Simulation summary

| compound | space group | case | method | remark | result |
|---|---|---|---|---|---|
| CuAu-I ordered In0.5Ga0.5As | P-4m2, no. 115 | silicon-vacancy pair (Si_Ga–V_As), In and Ga in alternate (001) planes (the real alloy is mostly random), charge 0, atom: As with 1 Si at 2.47 Å, 1 Ga at 2.49 Å and 2 In at 2.63 to 2.64 Å, 2.5 Å from the defect | PBEsol ΔSCF on r2SCAN geometries | such values missed their lab check; one k-point can split like atoms by about 0.3 eV | As 3d XPS chemical shift relative to the defect-free host 0.05 eV |
| zinc-blende GaAs | F-43m | As on Ga's site next to Ga on As's site, charge 0, atom: As with 1 Ga at 2.49 Å and 3 As at 2.49 Å, part of the defect | r2SCAN ΔSCF | such values missed their lab check; one k-point can split like atoms by about 0.3 eV | As 3d XPS chemical shift relative to the defect-free host 1.37 eV; As 3d BE shift due to initial-state effects, relative to the perfect lattice 1.54 eV; core-hole screening component of the arsenic 3d XPS chemical shift vs. the defect-free crystal -0.17 eV |
| Al2O3/As-terminated GaAs(001) | - | As atom (bonded to 1 As at 2.52 Å and 2 Ga at 2.52 to 2.55 Å; 1.5 Å from the defect's centre; 0.8 Å into the GaAs from the interface) at an As dangling bond (backed by two Ga) with added Cl (charge 0; 0.5 Å into the GaAs from the interface) in a stack | r2SCAN ΔSCF on HSE06 geometries | atoms' shifts narrowly missed their lab check; one small model of the interface; the passivant doesn't stay bonded at the defect; the defect has rebonded away from its first site | shift in the arsenic 3d core-electron binding energy from its mean inside the pristine GaAs 0.22 eV |